Computed values

We ran optB88-vdW on a zirconium-for-vanadium substitution in alpha-V$_{2}$O$_{5}$ [Pmmn, #59] (1 in every 8 substituted) and found that its M$_{tot}$ per cell is 1 Bohr magnetons and its maximum atom-resolved spin moment is 0.813 Bohr magnetons.
When a neutral copper vacancy in LaCu$_{2}$F$_{8}$ [I422, #97] (cell size N$_{atoms}$ = 33) is calculated with HISS, the M$_{tot}$ per cell is 0.000 Bohr magnetons and the maximum atom-resolved spin moment is 0.051 Bohr magnetons.
We ran PBEsol+U on P substituting for O (next to 3 Mg and 1 Ti) in inverse spinel Mg2TiO4 [Imma] (1 in 16) and found that its M$_{tot}$ per cell is 0.999 Bohr magnetons and its maximum atom-resolved spin moment is 0.317 Bohr magnetons.
We ran DFT (r2SCAN) on a neutral indium vacancy (site 8 of 8) in a sheet of ordered InSe$_{0.75}$S$_{0.25}$ (cell size N$_{atoms}$ = 32) (remark: doubtful: the cells may differ in a second way, such as a distortion that only some of them made, so their differences needn't come from the stated change) and found that its M$_{tot}$ per cell is 1 Bohr magnetons and its maximum atom-resolved spin moment is 0.206 Bohr magnetons.
We ran SCAN+rVV10 on a neutral Cu vacancy in CuCoNiO4 [Imma] (28-atom cell) and found that its M$_{tot}$ per cell is 1 Bohr magnetons and its maximum atom-resolved spin moment is 0.740 Bohr magnetons.
When an arsenic-for-phosphorus substitution in SrRuP$_{2}$O$_{8}$ [C2/m, #12] (1 in every 6 substituted) is calculated with optPBE-vdW, the M$_{tot}$ per cell is 5.998 Bohr magnetons and the maximum atom-resolved spin moment is 1.404 Bohr magnetons.
When a carbon-for-selenium substitution in wurtzite ZnSe (1 in every 18 substituted) is calculated with optPBE-vdW (remark: doubtful), the M$_{tot}$ per cell is 0.355 Bohr magnetons and the maximum atom-resolved spin moment is 0.072 Bohr magnetons.
When a palladium-for-lithium substitution in alpha-Li$_{2}$O (1 in every 32 substituted) is calculated with TASK, the M$_{tot}$ per cell is 1.001 Bohr magnetons and the maximum atom-resolved spin moment is 0.640 Bohr magnetons.
We ran WC on a copper-for-zinc substitution in Mg$_{2}$ZnSSe$_{2}$ [Cmc2$_{1}$, #36] (1 in every 8 substituted) and found that its M$_{tot}$ per cell is 0.990 Bohr magnetons and its maximum atom-resolved spin moment is 0.325 Bohr magnetons.
We ran r2SCAN+rVV10 on a cobalt-for-bismuth substitution (site 2 of 2) in rhombohedral BaBiO$_{3}$ (1 in every 6 substituted) (remark: doubtful: the moment doesn't fit the electron count, so bands are partly filled on this k-mesh) and found that its M$_{tot}$ per cell is 3.059 Bohr magnetons and its maximum atom-resolved spin moment is 2.626 Bohr magnetons.
We ran DFT-PBEsol on a neutral boron interstitial defect in Sr$_{5}$Cu$_{2}$O$_{8}$ [I4/mmm, #139] (cell size N$_{atoms}$ = 45) (remark: doubtful: the moment doesn't fit the electron count, so bands are partly filled on this k-mesh) and found that its M$_{tot}$ per cell is 0.556 Bohr magnetons and its maximum atom-resolved spin moment is 0.098 Bohr magnetons.
We ran HLE16 on Ge substituting for O (4-fold site) in perovskite YTiO3 [Pnma] (1 in 24) and found that its M$_{tot}$ per cell is 6.002 Bohr magnetons and its maximum atom-resolved spin moment is 0.951 Bohr magnetons.
When an iron-for-vanadium substitution in zircon ScVO$_{4}$ (with 12.5% iron) is calculated with r2SCAN+rVV10, the M$_{tot}$ per cell is 3 Bohr magnetons and the maximum atom-resolved spin moment is 2.148 Bohr magnetons.
We ran DFT (r2SCAN) on a carbon-for-selenium substitution in rock-salt MgSe [Fm$\bar{3}$m, #225] (1 in every 27 substituted) and found that its M$_{tot}$ per cell is 2 Bohr magnetons.
When a titanium-for-niobium substitution in K$_{3}$Ta$_{2}$NbO$_{9}$ [Cmmm, #65] (1 in every 4 substituted) is calculated with DFT-PBEsol (remark: doubtful: the moment doesn't fit the electron count, so bands are partly filled on this k-mesh), the M$_{tot}$ per cell is 0.583 Bohr magnetons and the maximum atom-resolved spin moment is 0.024 Bohr magnetons.
When a neutral Te interstitial in V2Te3 [R-3c] (30-atom cell) is calculated with HISS, the M$_{tot}$ per cell is 0.171 Bohr magnetons and the maximum atom-resolved spin moment is 2.664 Bohr magnetons.
We ran MS-PBEl on As substituting for Ge in YFe2Ge2 [I4/mmm] (10% As) (remark: doubtful) and found that its M$_{tot}$ per cell is 8.027 Bohr magnetons.
We ran DFT (r2SCAN) on a neutral phosphorus vacancy (site 1 of 3) in In$_{5}$GaP$_{6}$ [C2, #5] (cell size N$_{atoms}$ = 36) (remark: doubtful: the moment doesn't fit the electron count, so bands are partly filled on this k-mesh) and found that its M$_{tot}$ per cell is 0.833 Bohr magnetons and its maximum atom-resolved spin moment is 0.058 Bohr magnetons.
When C substituting for N (site 5 of 7) in Hf5ZrVN7 [R3m] (4.76% C) is calculated with DFT (r2SCAN) (remark: doubtful), the M$_{tot}$ per cell is 5.525 Bohr magnetons.
When an antimony-for-tin substitution in CaLaAuSn [F$\bar{4}$3m, #216] (1 in every 8 substituted) is calculated with r2SCAN+rVV10 (remark: doubtful), the M$_{tot}$ per cell is 1 Bohr magnetons.
When a phosphorus-for-oxygen substitution in Sr$_{3}$ScCrO$_{6}$ [R$\bar{3}$c, #167] (1 in every 24 substituted) is calculated with DFT (r2SCAN) (remark: not the ground state), the M$_{tot}$ per cell is 11 Bohr magnetons and the maximum atom-resolved spin moment is 2.476 Bohr magnetons.
When a neutral magnesium vacancy in ordered Mg$_{0.5}$Zn$_{0.5}$O [P$\bar{4}$m2, #115] (cell size N$_{atoms}$ = 32) is calculated with PBEsol+D3, the M$_{tot}$ per cell is 2 Bohr magnetons and the maximum atom-resolved spin moment is 0.488 Bohr magnetons.
We ran TASK on an iodine-for-selenium substitution (next to 3 Ti) in TiSn$_{2}$S$_{2}$Se$_{4}$ [P$\bar{3}$m1, #164] (1 in every 16 substituted) (remark: doubtful) and found that its M$_{tot}$ per cell is 1 Bohr magnetons.
We ran DFT-PBEsol on a fluorine-for-oxygen substitution (site 1 of 2) in CaZn$_{2}$TeO$_{6}$ [R3, #146] (1 in every 24 substituted) and found that its M$_{tot}$ per cell is 0.987 Bohr magnetons and its maximum atom-resolved spin moment is 0.180 Bohr magnetons.
We ran WC on an antimony-for-silicon substitution (6-fold site) in Fe$_{3}$Al$_{2}$Si$_{3}$ [P$\bar{1}$, #2] (1 in every 12 substituted) and found that its M$_{tot}$ per cell is 0.991 Bohr magnetons and its maximum atom-resolved spin moment is 0.379 Bohr magnetons.
We ran hybrid DFT (HSE06) on Ga substituting for Hg in Mg3Cd2HgS6 [P3m1] (1 in 4) (remark: doubtful) and found that its M$_{tot}$ per cell is 0.500 Bohr magnetons and its maximum atom-resolved spin moment is 0.053 Bohr magnetons.
When a neutral N vacancy in Al4CN2O [I-42m] (40-atom cell) is calculated with DFT-PBEsol (remark: doubtful), the M$_{tot}$ per cell is 0.259 Bohr magnetons and the maximum atom-resolved spin moment is 0.005 Bohr magnetons.
We ran MS0 on a tellurium-for-phosphorus substitution in a sheet of LiAlP$_{2}$S$_{6}$ (1 in every 8 substituted) and found that its M$_{tot}$ per cell is 1 Bohr magnetons and its maximum atom-resolved spin moment is 0.289 Bohr magnetons.
We ran DFT-PBEsol on a lithium-for-gallium substitution in cubic GaN (1 in every 16 substituted) (remark: doubtful: the moment doesn't fit the electron count, so bands are partly filled on this k-mesh) and found that its M$_{tot}$ per cell is 0.888 Bohr magnetons and its maximum atom-resolved spin moment is 0.106 Bohr magnetons.
We ran DFT-PBEsol on a neutral cobalt-on-magnesium antisite defect in MgCo$_{6}$GaC$_{2}$ [Fm$\bar{3}$m, #225] (cell size N$_{atoms}$ = 40) (remark: doubtful) and found that its M$_{tot}$ per cell is 8.243 Bohr magnetons.
We ran DFT (LDA) on a sulfur-for-arsenic substitution (site 6 of 6) in AlBAs$_{2}$ [P1, #1] (1 in every 24 substituted) and found that its M$_{tot}$ per cell is 0.991 Bohr magnetons and its maximum atom-resolved spin moment is 0.356 Bohr magnetons.
We ran DFT (r2SCAN) on an antimony-for-vanadium substitution in SrVO$_{3}$ [P2$_{1}$/m, #11] (1 in every 6 substituted) and found that its M$_{tot}$ per cell is 4 Bohr magnetons and its maximum atom-resolved spin moment is 0.753 Bohr magnetons.